Calculated properties

Calculations on an O vacancy with 2 of its neighboring O swapped for 2 N, near the a-HfO<sub>2</sub>/a-In<sub>2</sub>O<sub>3</sub> interface (within non-crystalline In<sub>2</sub>O<sub>3</sub>, 2.4 Å from interface no. 1) with r2SCAN meta-GGA (remark: one site in one model; shallow levels aren't counted; the defect moves or rebonds away from this site; a more oxidized form may be more stable) yield an energetically favored charge state with the Fermi level at the top of the valence band of amorphous In<sub>2</sub>O<sub>3</sub> of 6 e and a stable charge q with the Fermi energy at the amorphous In<sub>2</sub>O<sub>3</sub> conduction-band edge of 5 e.